First-principles data

Q: What does optB88-vdW//rev-vdW-DF2 give for the reaction Cu(hfac)(cod)* → Cu(cyclo[CCH2CH2CHCHCH2CH2CH])(hfac)* + H* on Al-terminated θ-CuAl2(001) precovered with 3.8 CH3 per nm² (1.83 nm² cell, cod: 1,5-cyclooctadiene, hfac: hexafluoroacetylacetonate) (remark: the same calculation in rev-vdW-DF2 missed its lab check on clean surfaces' barriers; the surface itself rearranges; a bond is so stretched that an adsorbate may be little more than its pieces; an adsorbed state may be short-lived; it may split as it lands; the search may have missed a lower arrangement of the layer; the barrier may be too low, as DFT didn't follow the whole path)?
A: The activation barrier from the adsorbed reactant is 1.40 eV.

Task: estimate the HSE06 (relaxed in HSE06) + transition-state theory with r²SCAN prefactors result for a substitutional fluorine impurity (F_O) in amorphous In-Ga-Zn-O of composition In:Ga:Zn = 3:2:1 (mean over sites) (remark: a learned potential made the glass; not checked against measurements; a lower hop is often missed; one hop doesn't show how mobile it is).
Answer: log10 of the lowest-barrier hop's rate per second (charge +1, F moves to another place, at 100 °C) -7.2, log10 of the lowest-barrier hop's rate per second (charge +1, F moves to another place, at 250 °C) -1.4 and log10 of the lowest-barrier hop's rate per second (charge +1, F moves to another place, at 400 °C) 1.8

Q: What does r²SCAN on r²SCAN+rVV10 geometries give for intact adsorbed Ru(EtCp)2 on bare m-HfO2(001) surface (coverage 0.95 per nm²) (remark: the surface is metastable, as it has a lower form; partly dissociated, with a bond stretched by over 18%; a bond of the surface opens)?
A: The shift of the vacuum level by the adsorbate (relative to the adsorbate-free surface) is -1.07 eV.

Q: What does HSE06 ΔSCF on r²SCAN geometries give for an O atom (neighbours Ga at 1.84 Å (which has 4 O), Ga at 1.90 Å (5 O), Ga at 1.98 Å (5 O); 2.42 Å from the defect) at an O vacancy with two H 3.5 and 4.1 Å away (charge 0; as two H on metals; the missing O was bonded to 1 In and 2 Ga; the metals nearest to the vacant site are Ga at 2.0 Å, In at 2.0 Å, Ga at 2.3 Å, In at 3.0 Å and In at 3.5 Å) in a-In-Ga-O (cation ratio In:Ga = 1:2) (remark: not checked against measurements; a learned potential made the glass)?
A: The core-level O 1s binding-energy shift (relative to its element's mean in the defect-free film) is -0.34 eV.

Q: What does HSE06-D3(BJ)//r²SCAN+rVV10 with a CCSD(T) cluster correction give for the etch step (*O)3Si(OCH3) + HF(g) + NH3(g) → (*O)3SiF + CH3OH(g) + NH3(g) (HF replacing OCH3, with NH3 as the proton's relay) on OCH3-terminated α-cristobalite SiO2(101) at 4.9 OCH3 nm⁻² (1.63 nm² cell) (remark: r2SCAN+rVV10 missed its lab check on barriers; the saddle covers only part of the step)?
A: The activation barrier (from the adsorbed state) is 0.56 eV, the transition-state energy (relative to the separated reactants) is -0.37 eV, the reverse barrier (from the adsorbed products) is 0.60 eV and the overall barrier (largest rise from any state to a later one, desorption included) is 0.73 eV.

Q: What does r²SCAN-D4//ωB97X-D3(BJ) give for the gas-phase dissociative ionization e⁻ + TiCl4(thf) → TiCl4⁺ + THF + 2 e⁻ (thf: tetrahydrofuran) (remark: not checked against measurements)?
A: The thermochemical threshold energy at 0 K is 11.69 eV.

Task: estimate the r²SCAN+rVV10 result for a shorted capacitor of polar (Pca21) Hf0.5Zr0.5O2 (001) between N-ended TiN(111) electrodes (8 cation planes thick, ordered alloy, rock-salt TiN strained to fit the film, abrupt single-domain model, polarization counted from cubic fluorite, with 1 O added for each outermost cation at its top interface, polarized away from the top interface, at the interface that the polarization points away from) (remark: not checked against measurements; an electrode reconstructed).
Answer: distance from the film's outermost cations to the electrode's first plane 3.78 Å, buckling of the electrode's first plane 1.13 Å, Bader charge of the nearer half of the electrode 9.37 e/nm², mean Bader charge of the film's outermost O -1.14 e and greatest height of the film's O beyond its outermost cations 4.13 Å

Task: estimate the optB88-vdW//rev-vdW-DF2 result for Si3H8(ads) → SiH3SiH2SiH2(ads) + H(ads) over F-precovered (12.3 per nm²) Ru/Si-terminated RuSi(110) of the CsCl type (0.97 nm² cell) (remark: the same calculation in rev-vdW-DF2 missed its lab check on clean surfaces' barriers; the layer has a lower arrangement that the search missed; the surface itself rearranges; counts from the reactant's rearranged layer; may include a further rebuilding of the surface; the clean surface was searched harder than the layer).
Answer: energy of the transition state less that on the clean surface, both relative to the gas 1.95 eV

Task: estimate the HSE06 result for Mo on Al's site in wurtzite AlN (space group P63mc) (charge +2, spin 1/2, about Cs symmetry, nucleus: Al with 4 N at 1.86 to 1.94 Å, 3.21 Å from the atom with the most spin, mean of 2 alike) (remark: the isotropic part lacks core polarization).
Answer: principal ²⁷Al hyperfine value (smallest in size) 15.9 MHz, principal ²⁷Al hyperfine value (middle in size) 16.4 MHz and principal ²⁷Al hyperfine value (largest in size) 21.8 MHz

Q: What does HSE06 on r²SCAN geometries give for an O atom (bonded to 1 Ga and 2 Zn; 3.10 Å from the defect) at an O vacancy with one H 3.4 Å away (charge -1; as H on metal; the missing O was bonded to 1 Ga and 3 Zn; the metals nearest to the vacant site are Zn at 1.5 Å, Ga at 1.6 Å, Zn at 2.8 Å, Zn at 3.3 Å and Zn at 3.4 Å) in amorphous InGaZnO_x (In/Ga/Zn molar ratio 1/1/2) (remark: such values missed their lab check; a learned potential made the glass; metals trap two of the electrons, and in HSE06 such forms are almost never as stable as charge +1)?
A: The quadrupole coupling C_Q of ¹⁷O is 5.33 MHz.

Q: What does harmonic transition-state theory on r²SCAN+rVV10//rev-vdW-DF2 give for the reaction MoH2(EtCp)2* → MoH2(EtCp)* + (EtCp)* on Mo(110) precovered with 1.7 (EtCp) per nm² (1.75 nm² cell) (remark: the same calculation in rev-vdW-DF2 missed its lab check on clean surfaces' barriers; an adsorbate's ring lies on the surface, and has nearly left its metal; only an estimate, as no saddle converged; may be too fast, as any rise to the separated fragments isn't counted)?
A: The log10 of the forward rate constant in s⁻¹ (200 °C) is 4.2, the log10 of the forward rate constant in s⁻¹ (300 °C) is 5.7 and the log10 of the forward rate constant in s⁻¹ (400 °C) is 6.7.

Task: estimate the r²SCAN+rVV10 result for a freestanding 2H-phase WS2 monolayer with one S atom replaced by P under 2% in-plane biaxial tension (remark: not checked against measurements).
Answer: formation energy when neutral (from black P and α-S) 1.95 eV

Task: estimate the HSE06 result for Si on As's site next to Si on As's site in zinc-blende GaAs (space group F-43m) (charge -1, spin 1/2, about C2v symmetry, nucleus: Ga with 1 Si at 2.38 Å and 3 As at 2.46 to 2.48 Å, 2.38 Å from the atom with the most spin, mean of 4 alike) (remark: probably depends on the cell's size; the isotropic part lacks core polarization).
Answer: isotropic ⁶⁹Ga hyperfine coupling a -28.8 MHz and axial ⁶⁹Ga hyperfine coupling b (A∥ = a + 2b) -0.56 MHz

Task: estimate the r²SCAN+rVV10 result for the reaction WCl5 → WCl4* + Cl* (dissociative adsorption) on uncovered Au(111) surface (1.16 nm² cell) (remark: not checked against measurements).
Answer: adsorption energy before reaction (negative if bound) -1.23 eV, reaction energy (from the separated reactants to the product) -0.99 eV and reaction energy (from the separated reactants to the product, at the best site found) -1.04 eV

Q: What does r²SCAN+rVV10 give for a neutral Se atom on As's site in clean GaAs(001)-β2(2×4) (2.55 nm² cell) (remark: this method missed its lab check; includes a rearrangement of the surface; the reference has a trapped carrier, so it depends on that one's depth)?
A: The segregation energy from the seventh atomic layer to the third atomic layer (a fourfold site) (negative if favourable) is -0.37 eV and the segregation energy from the seventh atomic layer to the third atomic layer (a threefold site next to one anion) (negative if favourable) is -0.98 eV.

Q: What does optB88-vdW//rev-vdW-DF2 give for the reaction Hf(N(CH3)2)3Cp(g) + SiH4(g) → HfSi(s) + 4 C2H4(g) + 3 HCN(g) + 4 H2(g) (remark: this method missed its lab check, putting depositions too far uphill)?
A: The electronic reaction energy is 8.15 eV, the reaction free energy with each gas at 1 bar (200 °C) is 0.98 eV, the reaction free energy with each gas at 1 bar (300 °C) is -0.31 eV and the reaction free energy with each gas at 1 bar (400 °C) is -1.61 eV.

Q: What does transition-state theory on PBEsol give for a single Cu adatom at an A step (with a square microfacet) of Hf(0001) (remark: the same calculation in r2SCAN+rVV10 missed its lab check on barriers)?
A: The rate per path of hopping on the terrace (25 °C) is 4.9e+09 s⁻¹, the rate per path of hopping on the terrace (100 °C) is 1.6e+10 s⁻¹ and the rate per path of hopping on the terrace (250 °C) is 6.5e+10 s⁻¹.

Q: What does DD-RSH-CAM give for the point defect Ba_Zn in zinc-blende ZnS (remark: a charge may not be stable)?
A: The emission width at 300 K (electron capture at charge +1) is 0.48 eV.

Q: What does LC-ωPBE-D3(BJ)/SMD//B3LYP-D4 give for the aqueous cleavage of the Sn-O bond of Sn(OH)3-OZn(OH)(H2O)2 (a cluster model of an oxide of In, Ga, Zn or Sn, such as IGZO or ITO) by oxalic acid (3 further explicit waters, etchant at 1 mol/L, a path on which the metal first binds the new group) (remark: this method missed its lab check; includes the metal's uptake of water; the metal may hold too few waters; forms with a further bridge, which can be much lower, were left out)?
A: The Gibbs energy of the reactant complex relative to the separated reactants (25 °C) is -126.0 kJ/mol, the Gibbs energy of the first transition state relative to the separated reactants (Sn-O forms, 25 °C) is -116.5 kJ/mol, the Gibbs energy of the first intermediate relative to the separated reactants (with the bond whole and a new group other than water on the metal, 25 °C) is -145.1 kJ/mol, the Gibbs energy of the second transition state relative to the separated reactants (Sn-O forms, 25 °C) is -123.6 kJ/mol, the Gibbs energy of the second intermediate relative to the separated reactants (with the bond whole and a new group other than water on the metal, 25 °C) is -187.9 kJ/mol and the Gibbs energy of the third transition state relative to the separated reactants (Sn-O forms, Sn-O breaks and H transfer, 25 °C) is -101.9 kJ/mol.

Task: estimate the r²SCAN+rVV10 result for the reaction Al* + F* + H(Me2amd)(g) → Al(Me2amd)* + HF(g) (Me2amd = N,N'-dimethylacetamidinate) at a top Al atom (originally bonded to 3 F and 3 O) on fluorinated α-phase Al2O3(0001) with 10.2 F per square nanometre (in a rebuilt form of the surface, 1.37 nm² cell) (remark: not checked against measurements; the surface has many rebuilt forms, and lower ones may exist).
Answer: reaction energy of the ligand's uptake -1.53 eV

Task: estimate the ωB97X-D3(BJ) result for the gas-phase protolysis SiCl(CH3)2(OCH3) + CH3OH → SiCl(CH3)(OCH3)2 + CH4.
Answer: reaction entropy at 298 K and 1 bar -26.6 J/(mol K) and zero-point contribution to the reaction enthalpy -1.2 kJ/mol

Q: What does LAK on r²SCAN geometries give for an O atom (bonded to 1 Ga and 3 Zn; 1.93 Å from the defect) at an O vacancy (charge +2; the missing O was bonded to 1 Ga and 2 Zn; nearest metals Zn at 1.9 Å, Ga at 2.4 Å, Zn at 2.4 Å, Ga at 2.7 Å and Zn at 2.8 Å) in a-Ga-Zn-O (cation ratio Ga:Zn = 1:1) (remark: such values missed their lab check; a learned potential made the glass)?
A: The quadrupole coupling C_Q of ¹⁷O is 2.27 MHz.

Task: estimate the LAK on r²SCAN geometries result for a Ga atom (bonded to 4 O; to 5 O without the defect; 2.14 Å from the defect) at an O vacancy with two H 3.9 and 4.1 Å away (charge 0; as two H on metals; the missing O was bonded to 3 Ga; the metals nearest to the vacant site are Ga at 2.1 Å, Ga at 2.1 Å, Ga at 2.8 Å, Ga at 2.9 Å and Ga at 2.9 Å) in a-In-Ga-O (cation ratio In:Ga = 1:5) (remark: such values missed their lab check; a learned potential made the glass; includes a lasting rearrangement of the glass).
Answer: quadrupole coupling C_Q of ⁷¹Ga -20.3 MHz

Task: estimate the DD-PBE0 on HSE06 geometries result for O on C's site next to Sn on C's site in C (space group Fd-3m) (charge -1, spin 1/2, about C1 symmetry, nucleus: O with 1 C at 1.30 Å and 1 Sn at 1.84 Å, part of the defect, 1.87 Å from the atom with the most spin).
Answer: isotropic ¹⁷O hyperfine coupling a -196 MHz, axial ¹⁷O hyperfine coupling b (A∥ = a + 2b) -11.1 MHz, quadrupole coupling eQVzz/h of ¹⁷O -9.30 MHz and net spin on the atom (in its Voronoi cell) 0.089 electrons